{"formula": "Pr3CoGe2", "sg": "Pnma", "xc": "r2SCAN", "density of states at the Fermi level [per eV per atom]": 0.48}
{"formula": "RbCmS2", "sg": "P63/mmc", "xc": "r2SCAN+rVV10", "magnitude of the Cm spin magnetic moment with spin-orbit coupling [μB]": 6.53}
{"formula": "Pd6Zn2P", "sg": "P-62m", "xc": "r2SCAN", "palladium 4d density of states at the Fermi energy per eV per palladium atom": 0.28, "zinc 3d density of states at the Fermi energy per eV per zinc atom": 0.010, "phosphorus 3p density of states at the Fermi energy per eV per phosphorus atom": 0.50}
{"formula": "CaCu", "sg": "R-3m", "xc": "r2SCAN+rVV10", "perceptual lightness L*": 87, "CIELAB a* (+ red, − green)": -1, "b* coordinate in CIELAB colour space": 20, "metric chroma C*ab": 20}
{"formula": "CaMnO2", "sg": "R-3m", "xc": "r2SCAN+U shifted to the HSE06 gap", "direct absorption onset at α = 1 μm⁻¹ [eV]": 4.49, "computed optical absorption onset relative to Eg [eV]": 0.52, "direct absorption onset at α = 10 μm⁻¹ [eV]": 5.66, "absorption coefficient at 589 nm from direct transitions [per μm]": 0.00, "η_max of an ideal 0.5 μm thick solar cell (direct transitions only) [%]": 0.0}
{"formula": "Zr3CoCu2", "sg": "Cmmm", "xc": "r2SCAN", "d(log moment)/d(log volume)": 1.67, "K [GPa]": 125}
{"formula": "Y3Rh2Sn7", "sg": "Cmmm", "case": "119Sn Mössbauer spectrum", "xc": "r2SCAN", "average isomer shift relative to CaSnO3 or SnO2 [mm/s]": 1.99}
{"formula": "CuAsS", "sg": "R-3m", "xc": "r2SCAN+rVV10", "Cu 3d PDOS per atom integrated over occupied states": 9.5, "DOS-weighted average of E − EF over occupied Cu 3d states [eV]": -2.83, "As 4s PDOS per atom integrated over occupied states": 1.8, "DOS-weighted average of E − EF over occupied As 4s states [eV]": -10.41, "As 4p PDOS per atom integrated over occupied states": 3.1, "S 3p PDOS per atom integrated over occupied states": 4.8}